formula, symmetry, system, theory, remark, result
LaAuZn2Si(010) slab, "Imm2, no. 44", 12.7 Å thick film, r2SCAN meta-GGA, -, electronic density of states near the Fermi level (within about 0.2 eV) 0.403 states/eV per atom
Cu2SnS3, Imm2, -, r2SCAN+SOC, -, electronic density of states near the Fermi level (within about 0.2 eV) 0.043 states/eV per atom
MnPt2Cu6(100) slab, "C2/m, no. 12", 21.0 Å thick film, r2SCAN meta-GGA, not the ground state, electronic density of states near the Fermi level (within about 0.2 eV) 0.342 states/eV per atom; spin polarization near the Fermi level -4.74 %; largest local spin magnetic moment μ_spin 3.989 Bohr magnetons
Rh2ZnGe(110) slab, "Fm-3m, no. 225", 6.3 Å thick film, r2SCAN meta-GGA, -, electronic density of states near the Fermi level (within about 0.2 eV) 0.521 states/eV per atom
Nb5Al(010) slab, "Cmmm, no. 65", 20.4 Å thick film, rev-vdW-DF2, -, electronic density of states near the Fermi level (within about 0.2 eV) 1.023 states/eV per atom
Zr3TaSi2, "Fmm2, no. 42", -, rMS-RPBEl, -, electronic density of states near the Fermi level (within about 0.2 eV) 0.422 states/eV per atom
Ti4CoAg(110) slab, "P4/mmm, no. 123", 8.3 Å thick film, DFT (PBEsol), -, electronic density of states near the Fermi level (within about 0.2 eV) 1.083 states/eV per atom; spin polarization near the Fermi level 17.43 %; largest local spin magnetic moment μ_spin 0.756 Bohr magnetons
NbNi3(0001) slab, "P6_3/mmc, no. 194", 6.4 Å thick film, r2SCAN meta-GGA, -, electronic density of states near the Fermi level (within about 0.2 eV) 0.738 states/eV per atom
Ta2Nb9(001) slab, "C2/m, no. 12", 12.4 Å thick film, HSE06 hybrid DFT, -, electronic density of states near the Fermi level (within about 0.2 eV) 1.042 states/eV per atom
LaIrAl, -, "(010) surface slab, approximately 8 Å thick, indexed in the ordered unit cell, with Ga on the outermost Al sites", HSE06 hybrid DFT, -, electronic density of states near the Fermi level (within about 0.2 eV) 0.524 states/eV per atom
YSc4(110) slab, "I4/mmm, no. 139", 4.7 Å thick film, DFT (PBEsol), -, electronic density of states near the Fermi level (within about 0.2 eV) 3.180 states/eV per atom
TiAuAl(110) slab, "I4mm, no. 107", 6.2 Å thick film, DFT (PBEsol), -, electronic density of states near the Fermi level (within about 0.2 eV) 0.965 states/eV per atom
Ti3Nb3Ge2Si(10-10) slab, "P-62m, no. 189", 17.7 Å thick film, DFT-LDA, -, electronic density of states near the Fermi level (within about 0.2 eV) 0.722 states/eV per atom
Cu8P, "I4/mmm, no. 139", -, DFT (PBEsol), -, electronic density of states near the Fermi level (within about 0.2 eV) 0.323 states/eV per atom; G_VRH 48.76 GPa; polycrystalline Young's modulus (Hill) 133.2 GPa; C11 252.0 GPa; C12 101.2 GPa; C13 144.7 GPa
V3Mo2Cr4, P-3m1, -, DFT (PBEsol), -, electronic density of states near the Fermi level (within about 0.2 eV) 0.564 states/eV per atom
BaPt4Si4, I4/m, -, optB88-vdW, -, electronic density of states near the Fermi level (within about 0.2 eV) 0.272 states/eV per atom
CeTiGe, P4/nmm, "(100) surface, 8.0 Å film", GAM, -, electronic density of states near the Fermi level (within about 0.2 eV) 2.909 states/eV per atom; spin polarization near the Fermi level 65.07 %; largest local spin magnetic moment μ_spin 1.414 Bohr magnetons
Sc2Ir6B(111) slab, "Fm-3m, no. 225", 18.4 Å thick film, r2SCAN meta-GGA, -, electronic density of states near the Fermi level (within about 0.2 eV) 0.630 states/eV per atom
MoPt3, "I4/mmm, no. 139", -, r2SCAN meta-GGA, -, electronic density of states near the Fermi level (within about 0.2 eV) 0.725 states/eV per atom; ⟨vF⟩ 4.528 10⁵ m/s
Sc2SbSe(100) slab, "Pnma, no. 62", 10.2 Å thick film, DFT (PBEsol), -, electronic density of states near the Fermi level (within about 0.2 eV) 0.637 states/eV per atom
PdNiSn4(010) slab, "P2_1/c, no. 14", 3.5 Å thick film, r2SCAN+rVV10, -, electronic density of states near the Fermi level (within about 0.2 eV) 0.699 states/eV per atom
Z phase (TaCrN), -, -, DFT (PBEsol), -, electronic density of states near the Fermi level (within about 0.2 eV) 0.363 states/eV per atom; G_VRH 186.4 GPa; polycrystalline Young's modulus (Hill) 469.5 GPa; C11 615.9 GPa; C12 271.3 GPa; C13 154.6 GPa
BaPt2In(11-20) slab, "P6_3/mmc, no. 194", 11.6 Å thick film, HSE06 hybrid DFT, doubtful, electronic density of states near the Fermi level (within about 0.2 eV) 0.466 states/eV per atom
Y4CN(110) slab, "Imma, no. 74", 7.5 Å thick film, HSE06 hybrid DFT, -, electronic density of states near the Fermi level (within about 0.2 eV) 0.543 states/eV per atom